Calculated properties

DFT (r2SCAN) gives Al2Co15La2 in #166 a shortest Co–Co bond length of 2.35 Å, a shortest Co–Al distance of 2.55 Å and a shortest La–Co distance of 2.94 Å. DFT (r2SCAN) gives AlPt3Ti2 in #65 a μ0M of 0.21 T and a spin polarisation P(EF) of 24 %. DFT (r2SCAN) gives Al2Pt7Ca3 in #166 a plasma frequency ωp of 2.98 eV, an RMS Fermi velocity of 4.07 ×10⁵ m/s, a resistivity–mean free path product (ρλ) of 24.5 ×10⁻¹⁶ Ω m², a lowest free-carrier plasma energy of 2.80 eV, a maximum plasma energy ħω_p of 3.30 eV and a ρλ product along the best axis of 20.1 ×10⁻¹⁶ Ω m². hybrid DFT (HSE06) predicts that Co2Ni3Se8 in #12 has a maximum absolute site-projected moment within Ni spheres of 1.23 μ_B, a maximum absolute site-projected moment within Co spheres of 0.28 μ_B and a maximum absolute site-projected moment within Se spheres of 0.15 μ_B.